{"formula": "silicon", "case": "substitutional selenium dopant, charge +1, spin 1/2, about Td symmetry, nucleus: Si with 4 Si at 2.35 to 2.36 Å, 3.71 Å from the atom with the most spin, mean of 12 alike", "xc": "DD-PBE0 on HSE06 geometries", "remark": "the isotropic part lacks core polarization", "²⁹Si isotropic hyperfine coupling constant [MHz]": -8.85, "anisotropic ²⁹Si hyperfine constant b (A∥ = a + 2b) [MHz]": -0.53}